Simulation summary

With DFT (r2SCAN), we obtain for Lu4Al2C5 in P2/m a volume of 14.3 Å³ per atom.
With r2SCAN+U, we obtain for CrTi16V7O40 in P1 (remark: the magnetic order is undecided) a net magnetic moment of 0.08 μB per atom.
With r2SCAN+U, we obtain for Mn2Ti3SnO12 in Cmmm a formation energy of -2.56 eV per atom.
With DFT (r2SCAN), we obtain for the (10-10) surface plane of Pd3AgSn4 in P6_3/mmc a surface energy of 0.92 J/m².
With DFT (r2SCAN), we obtain for NaZr3C2O2 in R-3m a formation energy of -1.96 eV per atom.
With hybrid DFT (HSE06), we obtain for Cs2MgZn2Te4 in Ibam a computed least direct gap of 3.03 eV and a computed band gap with spin-orbit coupling of 2.74 eV.
Calculations on the (11-24) surface plane of LaPt2Al in P6_3/mmc with DFT (r2SCAN) yield a surface energy of 1.28 J/m².
With DFT (r2SCAN), we obtain for Be6TeS5 in P3m1 a computed least direct gap of 2.50 eV and a computed band gap with spin-orbit coupling of 1.17 eV.